Computed values

Sn$_5$C$_4$Ge [Cm, monoclinic], neutral vacancy on the C sublattice (site 1 of 4), 30-atom cell by r2SCAN+rVV10 → mean outward shift of the defect site's first shell of neighbours -0.229 Å, largest shift of a host atom 1.293 Å